TiC(100) with a TaNi2(112) overlayer, fit 2 / r2SCAN+rVV10 / work per unit area to separate the interface into two free surfaces: 4.59 J/m2 / smallest cross-interface atomic separation: 1.88 angstrom / work function difference (TaNi2 minus TiC): -0.792 eV
HfSiO4(100) with a MoP(10-11) overlayer / r2SCAN+rVV10 (remark: this method failed a lab check: work of separation) / work per unit area to separate the interface into two free surfaces: 1.03 J/m2